Computed values

AlLaSn [P4/nmm] was studied in DFT-PBEsol (remark: without LO-TO splitting), where its highest phonon wavenumber at q = 0 (without LO–TO splitting) equals 242 cm⁻¹.